Simulation summary

- orthorhombic intermetallic CaLa₃Au₂ (space group No. 26): r2SCAN elastic constant C11 63.8 GPa, elastic constant C12 36.7 GPa, elastic constant C13 31.7 GPa, elastic constant C22 72.0 GPa, elastic constant C23 37.5 GPa, elastic constant C33 49.3 GPa
- tetragonal Ba₄F₆O (space group No. 137): r2SCAN elastic constant C11 84.0 GPa, elastic constant C12 39.7 GPa, elastic constant C13 45.5 GPa, elastic constant C33 80.2 GPa, elastic constant C44 23.6 GPa, elastic constant C66 18.4 GPa